Formula; Symmetry; Case; Method; Remark; Result
CsZnCdBO3Cl2; R3; -; LDA+U; -; "direction-averaged optical dielectric constant 2.572; orientationally averaged refractive index in the long-wavelength limit 1.604; ne − no -0.003"
LaScGa2; P4/mmm; +1% uniaxial strain along [001], other dimensions held; DFT (PBEsol); -; "electronic density of states near the Fermi level (within about 0.2 eV) 0.602 states/eV per atom; ⟨vF⟩ 3.712 10⁵ m/s; strain energy Es 0.789 meV/atom; σ (uniaxial, tension positive) 1.168 GPa"
Ti2YS; R3m, rhombohedral; -; HSEsol; -; "electronic density of states near the Fermi level (within about 0.2 eV) 0.796 states/eV per atom; ⟨vF⟩ 2.496 10⁵ m/s"
NbWMoC3; Amm2, orthorhombic; -; DFT-LDA; -; calculated bandgap energy 0.0 eV
Zn5S2Se2Te; R3m, rhombohedral; -; PET-MAD-S 1.6 (machine-learned potential); without LO-TO splitting; highest-frequency Γ mode without LO–TO splitting 328 cm^-1
Ga2Al2TeSe5; Cm, monoclinic; -; DFT-LDA; -; average volume per atom 23 Å³/atom
ScTaB2; Amm2, orthorhombic; -; hybrid DFT (HSE06); -; "electronic density of states near the Fermi level (within about 0.2 eV) 0.274 states/eV per atom; ⟨vF⟩ 6.532 10⁵ m/s"
ordered ZnS0.6Te0.4; C2, monoclinic; +1.5% uniaxial strain along [010]; HLE16; -; calculated bandgap energy 2.5 eV
Ti5Ru4Al; P4/mmm, tetragonal; -; MACE-MPA-0 (machine-learned potential); -; enthalpy of formation -0.7 eV per atom
AuIn3As2Te2; P-4m2, tetragonal; +4.5% shear strain between [110] and [001]; PET-OMat-S (machine-learned potential); -; "strain energy Es 5.322 meV/atom; shear stress τ 1.176 GPa"
Rb2ScCl5; P4/mmm, tetragonal; on the lattice of Cs2ScCl5; hybrid DFT (HSE06); -; calculated bandgap energy 5.0 eV
cubic perovskite CaSnO3; Pm-3m; -; r2SCAN50; -; calculated direct band gap 8.828 eV